According to PBE, cubic ScIn3N4 (space group Pm-3m, No. 221) (-2.4% uniaxial strain along [111]) has a volume of 12.5 Å³/atom.